Relaxed structures from a DFT study of these cases:
- tetrakis(dimethylamido)hafnium adsorbed on a full inhibitor layer of benzenethiol (bound by PhSH → C6H5S* + ½ H2; 1.9 per nm²) on bare Ru(0001)
- the reaction Hf(NMe2)4 → C8H23HfN4* + H* (by C-H scission; Hf(NMe2)4 = tetrakis(dimethylamido)hafnium) at a full inhibitor layer of benzenethiol (bound by PhSH → C6H5S* + ½ H2; 1.9 per nm²) on bare Ru(0001)
- the reaction [C6H5S]* + Hf(NMe2)4 → NMe2* + [C6H5S]Hf(NMe2)3* (Hf(NMe2)4 = tetrakis(dimethylamido)hafnium) at a full inhibitor layer of benzenethiol (bound by PhSH → C6H5S* + ½ H2; 1.9 per nm²) on bare Ru(0001)
- the reaction Hf(NMe2)4 → Hf(NMe2)3* + NMe2* (Hf(NMe2)4 = tetrakis(dimethylamido)hafnium) at a full inhibitor layer of benzenethiol (bound by PhSH → C6H5S* + ½ H2; 1.9 per nm²) on bare Ru(0001)
- tetrakis(dimethylamido)hafnium adsorbed on a full inhibitor layer of benzenethiol (bound by PhSH → C6H5S* + ½ H2; 1.9 per nm²), less one molecule per cell, on bare Ru(0001)
- the reaction Hf(NMe2)4 → C8H23HfN4* + H* (by C-H scission; Hf(NMe2)4 = tetrakis(dimethylamido)hafnium) at a full inhibitor layer of benzenethiol (bound by PhSH → C6H5S* + ½ H2; 1.9 per nm²), less one molecule per cell, on bare Ru(0001)

They can include metastable forms and reference structures, such as a clean host or a free molecule. Learned potentials proposed many of the starting structures, and made any amorphous part.

A slab (C26H39HfN4Ru100S3), relaxed in r2SCAN+rVV10 with the first 50 atoms held:
173
Lattice="13.485 0 0 -6.7425 11.6784 0 0 0 30" pbc="T T F"
Ru 0 1.557 6
Ru 2.697 1.557 6
Ru 5.394 1.557 6
Ru 8.091 1.557 6
Ru 10.788 1.557 6
Ru -1.349 3.893 6
Ru 1.348 3.893 6
Ru 4.045 3.893 6
Ru 6.742 3.893 6
Ru 9.439 3.893 6
Ru -2.697 6.229 6
Ru 0 6.229 6
Ru 2.697 6.229 6
Ru 5.394 6.229 6
Ru 8.091 6.229 6
Ru -4.046 8.564 6
Ru -1.349 8.564 6
Ru 1.348 8.564 6
Ru 4.045 8.564 6
Ru 6.742 8.564 6
Ru -5.394 10.9 6
Ru -2.697 10.9 6
Ru 0 10.9 6
Ru 2.697 10.9 6
Ru 5.394 10.9 6
Ru 1.348 0.779 8.126
Ru 4.045 0.779 8.126
Ru 6.742 0.779 8.126
Ru 9.439 0.779 8.126
Ru 12.136 0.779 8.126
Ru 0 3.114 8.126
Ru 2.697 3.114 8.126
Ru 5.394 3.114 8.126
Ru 8.091 3.114 8.126
Ru 10.788 3.114 8.126
Ru -1.349 5.45 8.126
Ru 1.348 5.45 8.126
Ru 4.045 5.45 8.126
Ru 6.742 5.45 8.126
Ru 9.439 5.45 8.126
Ru -2.697 7.786 8.126
Ru 0 7.786 8.126
Ru 2.697 7.786 8.126
Ru 5.394 7.786 8.126
Ru 8.091 7.786 8.126
Ru -4.046 10.121 8.126
Ru -1.349 10.121 8.126
Ru 1.348 10.121 8.126
Ru 4.045 10.121 8.126
Ru 6.742 10.121 8.126
Ru -0.013 1.557 10.249
Ru 2.703 1.564 10.229
Ru 10.808 1.558 10.24
Ru -2.688 6.231 10.23
Ru 2.689 6.209 10.223
Ru 8.078 6.233 10.23
Ru -4.039 8.562 10.247
Ru -1.345 8.57 10.248
Ru 1.329 8.568 10.21
Ru 4.059 8.587 10.235
Ru 6.735 8.56 10.243
Ru -5.389 10.892 10.228
Ru -0.003 10.904 10.236
Ru 5.398 1.574 10.257
Ru 8.09 1.566 10.254
Ru -1.366 3.882 10.268
Ru 1.351 3.896 10.258
Ru 4.053 3.887 10.252
Ru 6.746 3.896 10.266
Ru 9.439 3.892 10.261
Ru 0.005 6.232 10.262
Ru 5.394 6.233 10.264
Ru -2.691 10.903 10.263
Ru 2.71 10.892 10.252
Ru 5.405 10.915 10.268
Ru 2.687 7.798 12.23
Ru 1.368 0.776 12.274
Ru 6.771 0.77 12.271
Ru 9.41 0.756 12.26
Ru 10.802 3.023 12.349
Ru 2.705 3.14 12.342
Ru 5.407 3.116 12.297
Ru -0.011 3.185 12.281
Ru -1.341 5.428 12.274
Ru 1.317 5.426 12.317
Ru 9.488 5.433 12.327
Ru 4.038 5.488 12.316
Ru -2.73 7.782 12.345
Ru 5.352 7.781 12.327
Ru 8.13 7.844 12.289
Ru -4.002 10.124 12.292
Ru -1.329 10.125 12.281
Ru 1.342 10.14 12.344
Ru 4.048 10.129 12.295
Ru 6.717 10.126 12.318
Ru 4.119 0.762 12.395
Ru 8.076 3.089 12.434
Ru 6.688 5.467 12.424
Ru -0.047 7.762 12.364
Ru 12.149 0.805 12.571
N 11.207 1.901 14.179
H 9.406 0.686 14.278
S 4.22 6.871 14.297
C 1.417 6.962 14.329
C 2.645 7.717 14.341
S -4.059 7.768 14.316
S 6.7 11.377 14.278
C -3.907 11.585 14.314
C 1.577 0.647 14.425
C 1.619 2.099 14.353
C 8.735 6.117 14.351
C 2.579 9.152 14.363
C 4.078 0.609 14.533
C 4.087 2.035 14.466
C 2.865 2.805 14.471
C 7.432 3.556 14.544
C 8.839 3.667 14.517
C 6.635 4.768 14.528
C 9.527 4.947 14.456
C 7.285 6.03 14.463
C 0.148 7.621 14.512
C 0.107 9.048 14.467
C 1.318 9.835 14.492
H 0.73 2.643 14.635
H 1.477 5.891 14.569
H 3.497 9.687 14.616
H -3.931 10.514 14.56
H 4.992 2.543 14.785
H -0.935 3.398 14.801
H 10.544 5.014 14.826
H 6.775 6.912 14.831
H -0.821 9.531 14.774
H 4.94 0.08 14.927
C 10.317 0.958 14.863
H 9.393 2.855 14.93
H 2.876 3.779 14.949
H 5.634 4.735 14.943
H -0.691 7.07 14.922
H 7.012 2.659 14.987
H 1.287 10.802 14.983
H 10.847 0.038 15.116
C 11.927 2.608 15.226
H 9.92 1.372 15.804
H -0.952 1.912 15.826
H 11.217 3.08 15.922
H 5.392 9.694 16.366
H -2.917 9.014 16.509
Hf -5.75 11.533 16.691
H -2.843 10.764 16.776
H 4.029 10.628 17.007
H 0.377 2.798 17.098
H 8.527 7.793 17.097
H 2.016 3.454 17.213
C -3.263 9.83 17.159
N -4.713 9.883 17.204
C 5.032 10.241 17.244
N 5.942 11.307 17.618
N 1.842 1.398 17.693
C 1.308 2.746 17.667
C 8.226 8.643 17.723
H 7.137 8.676 17.749
H 3.851 1.968 18.031
H 4.908 9.513 18.06
H -2.843 9.662 18.161
H 11.201 0.889 18.442
C 3.056 1.356 18.485
H 3.425 0.337 18.588
C 12.155 0.41 18.715
H 1.091 3.103 18.684
H 8.584 8.451 18.745
H -0.627 1.19 19.007
H 2.878 1.75 19.496
H 5.217 11.462 19.598

A slab (C26H39HfN4Ru100S3), relaxed in r2SCAN+rVV10 with the first 50 atoms held:
173
Lattice="13.485 0 0 -6.7425 11.6784 0 0 0 30" pbc="T T F"
Ru 0 1.557 6
Ru 2.697 1.557 6
Ru 5.394 1.557 6
Ru 8.091 1.557 6
Ru 10.788 1.557 6
Ru -1.349 3.893 6
Ru 1.348 3.893 6
Ru 4.045 3.893 6
Ru 6.742 3.893 6
Ru 9.439 3.893 6
Ru -2.697 6.229 6
Ru 0 6.229 6
Ru 2.697 6.229 6
Ru 5.394 6.229 6
Ru 8.091 6.229 6
Ru -4.046 8.564 6
Ru -1.349 8.564 6
Ru 1.348 8.564 6
Ru 4.045 8.564 6
Ru 6.742 8.564 6
Ru -5.394 10.9 6
Ru -2.697 10.9 6
Ru 0 10.9 6
Ru 2.697 10.9 6
Ru 5.394 10.9 6
Ru 1.348 0.779 8.126
Ru 4.045 0.779 8.126
Ru 6.742 0.779 8.126
Ru 9.439 0.779 8.126
Ru 12.136 0.779 8.126
Ru 0 3.114 8.126
Ru 2.697 3.114 8.126
Ru 5.394 3.114 8.126
Ru 8.091 3.114 8.126
Ru 10.788 3.114 8.126
Ru -1.349 5.45 8.126
Ru 1.348 5.45 8.126
Ru 4.045 5.45 8.126
Ru 6.742 5.45 8.126
Ru 9.439 5.45 8.126
Ru -2.697 7.786 8.126
Ru 0 7.786 8.126
Ru 2.697 7.786 8.126
Ru 5.394 7.786 8.126
Ru 8.091 7.786 8.126
Ru -4.046 10.121 8.126
Ru -1.349 10.121 8.126
Ru 1.348 10.121 8.126
Ru 4.045 10.121 8.126
Ru 6.742 10.121 8.126
Ru -0.004 1.558 10.235
Ru 2.693 1.569 10.235
Ru 5.411 1.582 10.244
Ru 10.8 1.563 10.25
Ru 4.05 3.884 10.245
Ru -2.692 6.23 10.24
Ru 2.691 6.207 10.228
Ru 8.076 6.232 10.236
Ru -4.043 8.574 10.242
Ru 1.329 8.569 10.216
Ru 4.056 8.582 10.235
Ru 6.732 8.566 10.244
Ru -5.396 10.888 10.24
Ru -2.699 10.903 10.249
Ru 0 10.9 10.238
Ru 8.097 1.562 10.251
Ru -1.373 3.901 10.263
Ru 1.364 3.894 10.259
Ru 6.757 3.9 10.258
Ru 9.44 3.897 10.256
Ru 0.004 6.231 10.267
Ru 5.397 6.231 10.264
Ru -1.35 8.568 10.261
Ru 2.703 10.885 10.254
Ru 5.404 10.909 10.259
Ru 2.688 7.786 12.237
Ru 1.339 0.799 12.315
Ru 4.145 0.803 12.322
Ru 6.779 0.773 12.263
Ru 9.409 0.762 12.259
Ru 12.123 0.835 12.338
Ru 5.419 3.124 12.281
Ru -0.002 3.161 12.255
Ru -1.346 5.448 12.283
Ru 1.323 5.407 12.323
Ru 9.475 5.436 12.339
Ru 4.042 5.466 12.32
Ru -2.732 7.783 12.349
Ru 5.357 7.77 12.328
Ru 8.12 7.842 12.28
Ru -1.337 10.13 12.274
Ru 4.066 10.13 12.289
Ru -3.993 10.184 12.329
Ru 10.809 3.023 12.372
Ru 2.688 3.104 12.367
Ru 8.085 3.069 12.424
Ru 6.701 5.465 12.428
Ru -0.038 7.763 12.361
Ru 1.344 10.141 12.356
Ru 6.714 10.117 12.352
N 11.429 1.828 14.146
H 9.765 0.464 14.336
S 4.251 6.846 14.272
C 1.455 6.949 14.329
S -4.142 7.687 14.316
C 2.681 7.703 14.349
C 4.168 0.284 14.433
C 1.533 1.336 14.441
C 3.964 1.694 14.437
C 2.644 2.291 14.438
C 8.711 6.015 14.386
C 2.621 9.139 14.367
C -3.696 11.014 14.372
C -5.029 11.608 14.421
C 7.465 3.432 14.526
C 8.876 3.565 14.5
C 6.643 4.628 14.513
C 9.534 4.866 14.463
C 7.264 5.907 14.482
C 0.188 7.61 14.508
C 0.15 9.037 14.489
C 1.359 9.823 14.506
H 1.516 5.877 14.561
H 3.542 9.674 14.614
H -0.621 3.305 14.676
S 7.074 10.506 14.685
H 0.581 1.681 14.791
H 4.797 2.318 14.752
H 10.555 4.952 14.817
H -0.776 9.512 14.808
H -1.618 11.59 14.793
C 10.61 0.885 14.917
H 9.451 2.749 14.891
H 5.634 4.567 14.907
H 6.74 6.767 14.879
H -0.654 7.055 14.904
H -3.509 10.075 14.915
H 7.049 2.524 14.951
H 2.517 3.193 15.038
H 1.334 10.794 14.99
C -1.346 2.626 15.142
H 11.231 0.044 15.251
H 11.425 3.243 15.707
H 10.172 1.349 15.814
H -0.837 1.991 15.883
H -3.428 6.506 16.633
Hf -5.017 9.181 16.613
H 5.002 7.625 16.739
H 5.485 9.323 16.736
H -1.775 7.123 16.765
H 3.364 0.084 16.956
H 2.03 1.226 17.124
C -2.765 7.116 17.247
N 7.012 7.97 17.282
C 5.614 8.371 17.259
H 6.623 5.898 17.351
N -3.282 8.457 17.435
C 2.498 0.338 17.571
N -5.18 10.913 17.658
C 7.168 6.672 17.91
H -1.385 9.305 17.85
H -0.15 0.439 17.956
H 8.218 6.384 17.955
H -2.647 6.607 18.216
H 5.218 8.483 18.279
C -2.383 9.194 18.305
C -6.337 11.297 18.439
H -2.773 10.184 18.528
H 2.866 0.624 18.568
H 6.464 10.459 18.573
H 6.776 6.68 18.936
H -2.242 8.667 19.26
H -6.04 11.647 19.438

A slab (C18H15Ru100S3), relaxed in r2SCAN+rVV10 with the first 50 atoms held:
136
Lattice="13.485 0 0 -6.7425 11.6784 0 0 0 22.5" pbc="T T F"
Ru 0 1.557 6
Ru 2.697 1.557 6
Ru 5.394 1.557 6
Ru 8.091 1.557 6
Ru 10.788 1.557 6
Ru -1.349 3.893 6
Ru 1.348 3.893 6
Ru 4.045 3.893 6
Ru 6.742 3.893 6
Ru 9.439 3.893 6
Ru -2.697 6.229 6
Ru 0 6.229 6
Ru 2.697 6.229 6
Ru 5.394 6.229 6
Ru 8.091 6.229 6
Ru -4.046 8.564 6
Ru -1.349 8.564 6
Ru 1.348 8.564 6
Ru 4.045 8.564 6
Ru 6.742 8.564 6
Ru -5.394 10.9 6
Ru -2.697 10.9 6
Ru 0 10.9 6
Ru 2.697 10.9 6
Ru 5.394 10.9 6
Ru 1.348 0.779 8.126
Ru 4.045 0.779 8.126
Ru 6.742 0.779 8.126
Ru 9.439 0.779 8.126
Ru 12.136 0.779 8.126
Ru 0 3.114 8.126
Ru 2.697 3.114 8.126
Ru 5.394 3.114 8.126
Ru 8.091 3.114 8.126
Ru 10.788 3.114 8.126
Ru -1.349 5.45 8.126
Ru 1.348 5.45 8.126
Ru 4.045 5.45 8.126
Ru 6.742 5.45 8.126
Ru 9.439 5.45 8.126
Ru -2.697 7.786 8.126
Ru 0 7.786 8.126
Ru 2.697 7.786 8.126
Ru 5.394 7.786 8.126
Ru 8.091 7.786 8.126
Ru -4.046 10.121 8.126
Ru -1.349 10.121 8.126
Ru 1.348 10.121 8.126
Ru 4.045 10.121 8.126
Ru 6.742 10.121 8.126
Ru -0.013 1.567 10.232
Ru 2.708 1.563 10.225
Ru 8.094 1.554 10.25
Ru 10.784 1.563 10.245
Ru 9.44 3.893 10.23
Ru -2.684 6.235 10.229
Ru 2.695 6.206 10.226
Ru 8.078 6.234 10.238
Ru 1.336 8.57 10.214
Ru 4.062 8.576 10.238
Ru 6.739 8.558 10.244
Ru -5.394 10.882 10.235
Ru -0.006 10.902 10.246
Ru 5.401 1.573 10.255
Ru -1.352 3.885 10.263
Ru 1.354 3.885 10.271
Ru 4.057 3.885 10.254
Ru 6.752 3.889 10.266
Ru 0.007 6.233 10.265
Ru 5.402 6.23 10.27
Ru -4.04 8.556 10.262
Ru -1.343 8.574 10.251
Ru -2.695 10.904 10.274
Ru 2.701 10.896 10.261
Ru 5.398 10.904 10.267
Ru 2.697 7.783 12.24
Ru 1.334 0.768 12.26
Ru 6.763 0.769 12.28
Ru 9.442 0.773 12.274
Ru 2.697 3.135 12.346
Ru 5.416 3.118 12.293
Ru 10.81 3.088 12.29
Ru -0.046 3.161 12.31
Ru -1.325 5.43 12.274
Ru 1.328 5.428 12.311
Ru 9.503 5.428 12.319
Ru 4.06 5.478 12.33
Ru -0.028 7.772 12.349
Ru 5.377 7.76 12.335
Ru 8.13 7.84 12.312
Ru -4.019 10.12 12.303
Ru -1.345 10.141 12.294
Ru 4.04 10.138 12.307
Ru 6.691 10.135 12.339
Ru 12.119 0.742 12.365
Ru 4.09 0.778 12.374
Ru 8.12 3.048 12.417
Ru 6.725 5.437 12.431
Ru -2.728 7.787 12.354
Ru 1.345 10.15 12.356
C 1.289 2.133 14.339
S 4.294 6.839 14.299
C 1.479 7.022 14.327
S -4.039 7.649 14.332
C 2.733 7.731 14.347
C 2.714 9.169 14.35
S 6.401 11.491 14.31
C -4.27 11.637 14.345
C 1.237 0.696 14.357
C 9.698 4.811 14.427
C 8.853 5.954 14.362
C 3.735 0.636 14.52
C 3.759 2.064 14.499
C 2.543 2.834 14.489
C 7.661 3.339 14.534
C 9.08 3.484 14.466
C 6.824 4.528 14.54
C 7.407 5.818 14.488
C 0.229 7.722 14.497
C 0.242 9.155 14.481
C 1.474 9.891 14.504
H 0.364 2.675 14.566
H 1.498 5.95 14.565
H 3.647 9.687 14.602
H -4.322 10.57 14.593
H 4.664 2.558 14.838
H 9.695 2.665 14.829
H -2.765 4.911 14.777
H -0.667 9.667 14.794
H 6.869 6.664 14.899
H -0.619 7.204 14.93
H 4.56 0.096 14.969
H 7.256 2.431 14.967
H 2.548 3.809 14.964
H 5.823 4.45 14.952
H 1.496 10.875 14.957

A slab (C18H15Ru100S3), relaxed in r2SCAN+rVV10 with the first 50 atoms held:
136
Lattice="13.485 0 0 -6.7425 11.6784 0 0 0 22.5" pbc="T T F"
Ru 0 1.557 6
Ru 2.697 1.557 6
Ru 5.394 1.557 6
Ru 8.091 1.557 6
Ru 10.788 1.557 6
Ru -1.349 3.893 6
Ru 1.348 3.893 6
Ru 4.045 3.893 6
Ru 6.742 3.893 6
Ru 9.439 3.893 6
Ru -2.697 6.229 6
Ru 0 6.229 6
Ru 2.697 6.229 6
Ru 5.394 6.229 6
Ru 8.091 6.229 6
Ru -4.046 8.564 6
Ru -1.349 8.564 6
Ru 1.348 8.564 6
Ru 4.045 8.564 6
Ru 6.742 8.564 6
Ru -5.394 10.9 6
Ru -2.697 10.9 6
Ru 0 10.9 6
Ru 2.697 10.9 6
Ru 5.394 10.9 6
Ru 1.348 0.779 8.126
Ru 4.045 0.779 8.126
Ru 6.742 0.779 8.126
Ru 9.439 0.779 8.126
Ru 12.136 0.779 8.126
Ru 0 3.114 8.126
Ru 2.697 3.114 8.126
Ru 5.394 3.114 8.126
Ru 8.091 3.114 8.126
Ru 10.788 3.114 8.126
Ru -1.349 5.45 8.126
Ru 1.348 5.45 8.126
Ru 4.045 5.45 8.126
Ru 6.742 5.45 8.126
Ru 9.439 5.45 8.126
Ru -2.697 7.786 8.126
Ru 0 7.786 8.126
Ru 2.697 7.786 8.126
Ru 5.394 7.786 8.126
Ru 8.091 7.786 8.126
Ru -4.046 10.121 8.126
Ru -1.349 10.121 8.126
Ru 1.348 10.121 8.126
Ru 4.045 10.121 8.126
Ru 6.742 10.121 8.126
Ru -0.01 1.56 10.232
Ru 2.7 1.557 10.223
Ru 5.4 1.559 10.247
Ru 4.045 3.884 10.241
Ru 9.443 3.88 10.22
Ru -2.678 6.233 10.23
Ru 2.697 6.215 10.23
Ru 8.076 6.237 10.234
Ru 1.347 8.563 10.225
Ru 4.057 8.571 10.238
Ru 6.747 8.57 10.238
Ru -5.388 10.887 10.24
Ru -2.696 10.904 10.247
Ru 8.102 1.549 10.256
Ru 10.777 1.549 10.258
Ru -1.356 3.895 10.262
Ru 1.357 3.89 10.259
Ru 6.747 3.893 10.264
Ru -0.002 6.235 10.261
Ru 5.383 6.226 10.257
Ru -4.045 8.571 10.264
Ru -1.346 8.569 10.252
Ru -0.006 10.898 10.258
Ru 2.688 10.895 10.271
Ru 5.388 10.9 10.272
Ru 9.444 5.456 12.246
Ru 1.366 0.841 12.317
Ru 6.737 0.794 12.275
Ru 9.434 0.762 12.298
Ru 12.184 0.773 12.348
Ru 0.002 3.138 12.276
Ru 2.704 3.143 12.284
Ru 5.41 3.116 12.27
Ru 10.813 3.101 12.346
Ru 1.337 5.399 12.28
Ru 6.732 5.436 12.299
Ru -1.28 5.461 12.311
Ru 2.652 7.736 12.31
Ru 5.425 7.72 12.31
Ru -2.716 7.783 12.343
Ru -0.03 7.782 12.293
Ru 8.126 7.795 12.326
Ru -1.367 10.11 12.278
Ru 6.699 10.131 12.31
Ru 4.107 0.836 12.4
Ru 8.074 3.084 12.371
Ru 4.061 5.453 12.367
Ru -4.019 10.121 12.422
Ru 1.273 10.135 12.407
Ru 4.031 10.141 12.428
C 8.18 4.823 14.348
C 10.659 4.77 14.344
S 4.582 6.668 14.324
S -4.034 7.324 14.294
S 6.335 11.431 14.314
C 1.342 0.076 14.375
C 1.915 1.375 14.422
C 9.436 5.527 14.351
C 1.971 7.835 14.409
C 3.384 8.006 14.356
C 1.126 9.03 14.446
C 4.196 0.322 14.513
C 3.373 1.49 14.45
C 9.373 2.666 14.502
C 10.645 3.338 14.497
C 8.144 3.394 14.526
C 3.975 9.327 14.488
C 1.702 10.337 14.532
C -4.574 10.558 14.496
C -3.163 10.687 14.526
H -1.897 5.305 14.572
H 7.281 5.398 14.595
C 3.148 10.473 14.55
H 1.55 6.894 14.748
H 9.351 1.631 14.829
H 1.324 2.216 14.77
H 3.788 2.428 14.808
H 0.108 8.9 14.806
H 5.195 0.414 14.923
H 11.499 2.845 14.947
H 4.977 9.375 14.893
H -5.04 9.679 14.924
H -2.583 9.854 14.912
H 7.26 2.943 14.962
H 1.113 11.132 14.976
H 3.576 11.375 14.975

A slab (C26H39HfN4Ru100S3), relaxed in r2SCAN+rVV10 with the first 50 atoms held:
173
Lattice="13.485 0 0 -6.7425 11.6784 0 0 0 30" pbc="T T F"
Ru 0 1.557 6
Ru 2.697 1.557 6
Ru 5.394 1.557 6
Ru 8.091 1.557 6
Ru 10.788 1.557 6
Ru -1.349 3.893 6
Ru 1.348 3.893 6
Ru 4.045 3.893 6
Ru 6.742 3.893 6
Ru 9.439 3.893 6
Ru -2.697 6.229 6
Ru 0 6.229 6
Ru 2.697 6.229 6
Ru 5.394 6.229 6
Ru 8.091 6.229 6
Ru -4.046 8.564 6
Ru -1.349 8.564 6
Ru 1.348 8.564 6
Ru 4.045 8.564 6
Ru 6.742 8.564 6
Ru -5.394 10.9 6
Ru -2.697 10.9 6
Ru 0 10.9 6
Ru 2.697 10.9 6
Ru 5.394 10.9 6
Ru 1.348 0.779 8.126
Ru 4.045 0.779 8.126
Ru 6.742 0.779 8.126
Ru 9.439 0.779 8.126
Ru 12.136 0.779 8.126
Ru 0 3.114 8.126
Ru 2.697 3.114 8.126
Ru 5.394 3.114 8.126
Ru 8.091 3.114 8.126
Ru 10.788 3.114 8.126
Ru -1.349 5.45 8.126
Ru 1.348 5.45 8.126
Ru 4.045 5.45 8.126
Ru 6.742 5.45 8.126
Ru 9.439 5.45 8.126
Ru -2.697 7.786 8.126
Ru 0 7.786 8.126
Ru 2.697 7.786 8.126
Ru 5.394 7.786 8.126
Ru 8.091 7.786 8.126
Ru -4.046 10.121 8.126
Ru -1.349 10.121 8.126
Ru 1.348 10.121 8.126
Ru 4.045 10.121 8.126
Ru 6.742 10.121 8.126
Ru 8.1 1.533 10.242
Ru 2.702 1.552 10.232
Ru 5.401 1.556 10.246
Ru 4.055 3.895 10.246
Ru 6.743 3.897 10.238
Ru 9.45 3.878 10.229
Ru -2.678 6.24 10.23
Ru 0.017 6.242 10.248
Ru 2.699 6.233 10.24
Ru 5.4 6.221 10.241
Ru 8.076 6.226 10.231
Ru 1.35 8.564 10.222
Ru 4.05 8.576 10.239
Ru 6.74 8.571 10.231
Ru -5.385 10.888 10.239
Ru -2.697 10.9 10.237
Ru -0.009 1.576 10.273
Ru 10.788 1.56 10.268
Ru -1.348 3.875 10.256
Ru 1.352 3.894 10.251
Ru -4.044 8.566 10.26
Ru -1.354 8.566 10.255
Ru -0.009 10.894 10.255
Ru 2.693 10.889 10.257
Ru 5.387 10.907 10.273
Ru -1.328 5.485 12.249
Ru 1.383 0.827 12.326
Ru 6.733 0.771 12.259
Ru 9.44 0.755 12.281
Ru 8.078 3.031 12.347
Ru 2.738 3.106 12.254
Ru 5.402 3.121 12.269
Ru 1.341 5.408 12.308
Ru 9.464 5.429 12.251
Ru 4.088 5.459 12.337
Ru 5.449 7.734 12.292
Ru -0.027 7.792 12.278
Ru 2.64 7.759 12.336
Ru 8.105 7.795 12.3
Ru -1.377 10.1 12.272
Ru 6.701 10.134 12.301
Ru 4.118 0.83 12.426
Ru 12.179 0.781 12.366
Ru 10.756 3.093 12.37
Ru 0.053 3.195 12.38
Ru 6.788 5.402 12.358
Ru -2.731 7.755 12.353
Ru -4.017 10.094 12.417
Ru 1.261 10.146 12.413
Ru 4.038 10.141 12.427
N 0.841 4.542 14.17
C 9.017 5.554 14.345
S 4.499 6.739 14.294
S -4.189 7.32 14.301
S 6.356 11.398 14.318
C 1.986 1.23 14.441
C 10.148 4.699 14.412
C 7.642 5.039 14.377
H -0.811 5.833 14.45
C 1.893 7.955 14.399
C 3.312 8.108 14.391
C 1.07 9.166 14.438
C -5.368 11.639 14.379
C 4.241 0.126 14.501
C 3.446 1.311 14.495
C 8.7 2.728 14.476
C 10.061 3.261 14.475
C 7.559 3.581 14.462
H 2.808 3.813 14.492
C 3.935 9.42 14.493
C -4.575 10.428 14.48
C -3.157 10.507 14.497
C 1.672 10.465 14.514
C 3.122 10.582 14.527
H -2.414 5.167 14.693
H 8.559 1.709 14.825
H 1.381 2.061 14.764
H 6.606 3.163 14.777
H 1.457 7.032 14.751
H 0.054 9.054 14.81
H 5.245 0.182 14.91
H 3.891 2.21 14.903
H -5.06 9.547 14.876
H 4.935 9.463 14.906
H -2.607 9.654 14.884
H 3.557 11.494 14.929
C 1.964 4.237 15.045
C -0.158 5.162 15.028
H 6.927 5.592 14.992
H 1.095 11.272 14.953
H 10.815 2.732 15.054
H 2.335 5.168 15.504
H -0.759 4.413 15.559
H 0.313 5.801 15.792
H 1.68 3.567 15.872
H 7.06 7.624 16.225
H 6.931 9.379 16.25
H 5.53 3.178 16.599
H 3.959 3.977 16.734
Hf 4.545 6.751 16.839
C 6.838 8.483 16.875
H 2.423 8.704 17.048
C 4.933 3.854 17.225
H 0.951 7.738 17.165
H 7.561 4.383 17.301
N 5.595 5.135 17.402
N 5.503 8.392 17.441
H 5.133 10.462 17.519
C 1.924 7.93 17.641
N 2.729 6.723 17.719
H 7.615 8.518 17.651
C 6.922 4.986 17.961
H 1.111 5.4 18.028
H 7.393 5.961 18.092
H 4.757 3.35 18.186
C 5.132 9.58 18.176
C 2.067 5.69 18.487
H 2.691 4.798 18.558
H 1.73 8.344 18.641
H 4.136 9.47 18.607
H 6.887 4.489 18.939
H 5.837 9.776 18.995
H 1.849 6.032 19.508
